Calculated properties

zhangpeishanite (BaFCl), at 1 GPa
functional: PBE
computed smallest direct gap: 5.405 eV

HfZrSi2O8 (space group I-4m2), +3% biaxial strain in the (001) plane
functional: LDA
computed smallest direct gap: 4.856 eV

hexagonal AlB5As6 (space group P-62m)
functional: GFN1-xTB (tight binding)
computed smallest direct gap: 0.345 eV

CaTiO3 (space group Pm-3m), on the lattice of PbTiO3
functional: PBE
computed smallest direct gap: 2.228 eV
experiment: unstrained CaTiO3 (orthorhombic perovskite, Pnma): smallest direct gap = 3.5 eV (Gamma-Gamma, approximate)

tetragonal Pb2ZrTiO6 (space group P4/mmm), Cmmm symmetry prior to relaxation
functional: LDA
computed smallest direct gap: 2.156 eV

monoclinic GeSi2 (space group C2/m)
functional: TPSS
computed smallest direct gap: 1.114 eV

rhombohedral InAlO3 (space group R3c)
functional: SCAN
computed smallest direct gap: 3.063 eV

monoclinic Si2CO6 (space group C2), at 8 GPa
functional: GW (G0W0@PBE)
computed smallest direct gap: 10.05 eV